Compound & Symmetry & Case & Functional & Remark & Result \\
\hline
lithium niobate-type magnesium titanate & - & substitutional Sr impurity at the Ti site, 1 in 8 & LAK & doubtful: it includes the strain energy of another functional's geometry & substitution energy 7.43 eV \\
monoclinic Pt$_2$Pd$_3$Zn$_2$ & C2/m & - & DFT (r2SCAN) & - & volume 14.6 Å³/atom \\
orthorhombic SrO$_3$ (100) & Aea2 & 11.7 Å film & DFT (r2SCAN) & - & calculated band gap 2.85 eV \\
corundum-type indium oxide & R$\bar{3}$c & substitutional As impurity at the O site, 1 in 24 & HSEsol & - & calculated gap between filled and empty levels 1.016 eV; net spin moment of the cell 1 μB; largest spin moment on one atom 0.390 μB \\
RbLi2AcBi2 & P-3m1 & - & DFT-PBEsol & doubtful & mean electronic relative permittivity 12.11; long-wavelength refractive index (mean over directions) 3.480 \\
Al6BAs7 & R3m & neutral B vacancy, 56-atom cell, from the pure elements & r2SCAN+D4 & doubtful: it includes the strain energy of another functional's geometry & formation energy 0.56 eV \\
RhCo2Pt & I-4m2 & - & optB88-vdW & - & density of states within about 0.2 eV of the Fermi level 1.558 states/eV per atom; mean Fermi velocity 2.414 10⁵ m/s; spin polarisation near the Fermi level -19.29 %; largest spin moment on one atom 1.747 μB \\
monoclinic CoTi$_2$S$_4$ (010) & C2/m & 6.6 Å film & hybrid DFT (HSE06) & doubtful: it includes the strain energy of another functional's geometry & surface energy 0.84 J/m2 \\
Ruddlesden-Popper Ba$_2$ZrO$_4$ & I4/mmm & substitutional Ge impurity at the O site (next to 1 Zr), 1 in 20 & DFT (r2SCAN) & - & lattice constant a 4.217 Å; lattice constant c 13.90 Å; mean distance from the doped site to its nearest neighbour 2.809 Å; change in volume per atom 4.229 % \\
D022 MoNi$_3$ (100) & - & 5.3 Å film & HISS & - & density of states within about 0.2 eV of the Fermi level 0.524 states/eV per atom \\
tetragonal HfTiNbPd & P4mm & - & DFT (r2SCAN) & - & formation energy -0.34 eV/atom \\
rhombohedral CdSnSeTe & R3m & isolated sheet, 2 layers & r2SCAN+D3(BJ) & - & cleavage energy 0.32 J/m2 \\